Computed values

## WAl5 (space group R32)
LAK results
remark: doubtful: it includes the strain energy of another functional's geometry
ΔHf: -0.2 eV atom⁻¹

## Si2N2O (space group Cmc21), +3.6% shear strain between [100] and [010]
PBEsol0 results
calculated direct band gap: 7.221 eV

## Sc4ZrFe5 (space group P4/mmm, No. 123), at 6 gigapascals
r2SCAN results
near-Fermi-level density of states (DOS, window half-width ≈ 0.2 eV): 0.751 states/eV per atom
G_VRH: 51.48 GPa
Young's modulus E in the Hill approximation: 134.6 GPa
elastic modulus C11: 165.5 GPa
elastic modulus C12: 81.87 GPa
elastic modulus C13: 87.53 GPa

## Ti3Se5 (space group C2/c, No. 15), ε = +3.6% along [010], all other strain components zero
PBEsol results
near-Fermi-level density of states (DOS, window half-width ≈ 0.4 eV): 0.671 states/eV per atom
E_strained − E_unstrained: 8.562 meV atom⁻¹
uniaxial normal stress (compression negative): 4.211 GPa

## Nb3Co4Ge2Si2 (space group Immm, No. 71)
HISS results
near-Fermi-level density of states (DOS, window half-width ≈ 0.4 eV): 0.303 states/eV per atom

## Ga6AlPSb6 (space group Imm2, No. 44), -3% isotropic strain within the (001) plane
PBEsol results
calculated electronic band gap: 0.2 eV

## HfSn3S6Se2 (space group P3m1, No. 156)
r2SCAN+rVV10 results
ΔHf: -0.9 eV atom⁻¹

## UFe2Ge2 (space group I4/mmm)
LDA results
calculated electronic band gap: 0.0 eV
experiment: band gap 0 eV (ThCr2Si2 type, a metal, no gap)

## Ca2Ni2Al (space group Immm, No. 71)
MACE-MPA-0 (machine-learned potential) results
remark: without LO-TO splitting
highest Γ-point phonon frequency: 295 cm⁻¹

## Zr3HfCN3 (space group P4/mmm)
PET-OMat-S (machine-learned potential) results
remark: without LO-TO splitting
highest Γ-point phonon frequency: 548 cm⁻¹

## SrMoS4 (space group I41/amd, No. 141)
vdW-DF-cx results
me*: 0.55 m_e

## LuFeNS (space group P4/mmm, No. 123)
rSCAN results
remark: not the ground state
magnetic moment per atom: 1.0 Bohr magnetons per atom

## Cu3IrCd8 (space group Pm-3m, No. 221), at the lattice parameters of Cu3IrIn8
PET-OMat-S (machine-learned potential) results
G_VRH: 15.56 GPa
Young's modulus E in the Hill approximation: 42.83 GPa
elastic modulus C11: 79.06 GPa
elastic modulus C12: 46.97 GPa
elastic modulus C44: 15.25 GPa
isotropic Poisson ratio (VRH): 0.376

## Ca2N2I (space group C2/c, No. 15)
mBEEF results
remark: doubtful: it includes the strain energy of another functional's geometry
ΔHf: -1.0 eV atom⁻¹

## La2NAs (space group P4/mmm, No. 123)
r2SCAN results
G_VRH: 54.92 GPa
Young's modulus E in the Hill approximation: 136.0 GPa
elastic modulus C11: 157.0 GPa
elastic modulus C12: 62.06 GPa
elastic modulus C13: 40.04 GPa
elastic modulus C33: 180.2 GPa

## wolframite-type MnMoO4, -0.75% isotropic strain within the (001) plane
HSE06 results
magnetic moment per atom: 0.8 Bohr magnetons per atom

## VMoNi8 (space group P4/m, No. 83)
HSEsol results
calculated electronic band gap: 0.0 eV

## PtPdCd4 (space group P4/mmm, No. 123)
TM results
near-Fermi-level density of states (DOS, window half-width ≈ 0.2 eV): 0.306 states/eV per atom

## MnTiF6 (space group P-1, No. 2), under biaxial strain of -3% in the (010) plane, other dimensions fixed
BLYP results
magnetic moment per atom: 0.0 Bohr magnetons per atom

## ZrCuAl (space group Imma, No. 74)
PET-OMAD-S (machine-learned potential) results
volume: 16 A^3/atom

## RbKCdO2 (space group I4mm), -3% biaxial strain in the (001) plane
LDA results
me*: 0.61 m_e

## Hf2Ir2Co2InZn (space group P-4m2, No. 115)
r2SCAN results
ΔHf: -0.6 eV atom⁻¹

## ScSbSe3, sheet
PBEsol results
remark: doubtful
CBM depth below vacuum: 5.1 eV

## KV2S2O (space group P4/mmm)
PBEsol results
a-axis lattice constant: 3.866 Å
c: 6.892 Å
crystallographic density Dx: 3.564 g cm⁻³
average nearest-neighbour interatomic distance: 2.349 Å
shortest K–X distance (X in the first shell): 3.318 Å
longest K bond length in the first coordination shell: 3.951 Å